DFT results

formula, space group, case, functional, strain normal to the (001) plane [%]
hollandite-type KIr4O8, I4/m, (001)-plane biaxial strain: -1%, PBE, 0.410
BaHg2Si2Se7, Pc, (001)-plane biaxial strain: +3%, PBEsol, -2.557
CuInGeSe4, I-4, (001)-plane biaxial strain: -2%, r2SCAN, 2.340
Hf3Nb2O10, I4/mmm, (001)-plane biaxial strain: +2.4%, r2SCAN, -1.097
ordered Sn0.5Ge0.25Si0.25, P-4m2, (001)-plane biaxial strain: -0.5%, PBEsol, 0.473
FePdNiPt, P4/mmm, -2.4% biaxial strain in the (001) plane, PBEsol, 3.019
TiHfCN, P4/mmm, (001)-plane biaxial strain: -1%, PBE, 0.388
ordered Ga0.8Al0.2As, I-4, (001)-plane biaxial strain: -1.6%, PBEsol, 1.510
TaCrN2, P4/mmm, (001)-plane biaxial strain: +3%, PBEsol, -1.032
BaPbHf2O6, P4/mmm, (001)-plane biaxial strain: -4.5%, PBEsol, 2.644
stannite-type Cu2HgGeS4, -, (001)-plane biaxial strain: +1%, r2SCAN, -1.361
RbFeF4, P4/mmm, (001)-plane biaxial strain: +2%, r2SCAN, -0.972
Sr2TiNbO6, I4/m, (001)-plane biaxial strain: +2%, PBE, -1.187
ordered Sc0.25Ga0.5Al0.25N, P-42m, (001)-plane biaxial strain: +0.5%, PBEsol, -0.641
VHfCN, P4/mmm, (001)-plane biaxial strain: +2%, PBE, -0.634
Sn2GeC, P-4m2, (001)-plane biaxial strain: +1%, r2SCAN, -0.814